Calculated properties

DFT (LDA) run on C14H12O8S4 (P-1, #2), external pressure of 3 GPa finished: theoretical minimum direct band gap = 0.697 eV
PET-MAD-S 1.6 (machine-learned potential) run on CaIn2 (R-3m, #166) finished: enthalpy of formation = -0.29 eV atom⁻¹
DFT (PBEsol) run on Cs2VCl5Br (I4mm, #107) finished: enthalpy of formation = -1.63 eV atom⁻¹
DFT (PBEsol) run on LaSm5IrSe2 (Amm2, #38) finished: enthalpy of formation = -1.00 eV atom⁻¹
DFT (r2SCAN) run on ordered Hf0.5Zr0.5O2 (I41/a, #88), +1% biaxial strain parallel to (001) finished: V/N = 11.3 Å³/atom
rev-vdW-DF2 run on SOBr2 (P21/m, #11) finished: effective mass of electrons = 1.93 m0
TM run on BaSr2Ca3 (P4/mmm), +2% biaxial strain in the (100) plane finished: theoretical band gap Eg = 0.00 eV
hybrid DFT (HSE06) run on AgC2N3 (Pnma, #62), external pressure of 2 GPa finished: theoretical band gap Eg = 4.96 eV
r²SCAN+SOC run on LuAgMo2O8 (P-3m1), at 15 GPa finished: effective mass of electrons = 1.53 m0
SCAN run on ScZnGa (P-62m, #189) finished: near-Fermi-level density of states (DOS, window half-width ≈ 0.2 eV) = 0.565 states/eV per atom
r²SCANh run on ZnHg2Te3 (Cmc21) finished: theoretical band gap Eg = 0.71 eV
DFT (PBEsol) run on PdNi6Cu2In3 (P3m1, #156) finished: V/N = 13.2 Å³/atom
DFT (LDA) run on anti-ReO3-type Na3N finished: theoretical band gap Eg = 0.00 eV
r²SCANh run on LiNbRuGe (F-43m) finished: theoretical minimum direct band gap = 2.004 eV
DFT (r2SCAN) run on Cu2CdSnS2Se2 (P1, #1), P1-type order, 67% pairs of dissimilar atoms finished: a-axis length = 5.659 Å, unit-cell edge length b = 5.663 Å, lattice constant c = 6.972 Å, crystal density = 5.276 g cm⁻³, mean NN distance = 2.377 Å
PET-MAD-S 1.6 (machine-learned potential) run on ordered SnS0.75Te0.25 (Cmmm, #65) finished: softest optical mode frequency at q = 0 (negative if unstable) = -116.1 1/cm
PET-OMat-S (machine-learned potential) run on W2Mo2CrC5 (Amm2), -1.5% biaxial strain in the (001) plane finished: V/N = 9.9 Å³/atom
DFT (r2SCAN) run on Ga4NPAs2 (P-4m2) finished: enthalpy of formation = -0.32 eV atom⁻¹
DFT (r2SCAN) run on Sc2Fe2Zn (Immm, #71) finished: V/N = 16.6 Å³/atom
BEEF-vdW run on BaZn2Al (Cmcm, #63) finished: near-Fermi-level density of states (DOS, window half-width ≈ 0.2 eV) = 0.571 states/eV per atom
MACE-MPA-0 (machine-learned potential) run on Ti2Ta2Ru2Co3Ni3 (P1, #1) finished: G_VRH = 75.81 GPa, Young's modulus E in the Hill approximation = 203.3 GPa, ν (Hill average) = 0.341, longitudinal wave speed cL in a polycrystal = 5.482 km/s, transverse elastic wave velocity in the polycrystal = 2.692 km/s, ΘD (elastic) = 379.0 K
DFT (r2SCAN) run on ErZrBi (P4/nmm), at 4.5 GPa finished: net spin moment = 0.90 μB/atom
DFT (PBEsol) run on Ca2SeF2 (P-3m1) finished: V/N = 18.1 Å³/atom
MS0 run on zircon-type YbAsO4, +1.5% axial strain in the [001] direction (remark: doubtful) finished: harmonic mean of the directional hole effective masses = 2.811 m0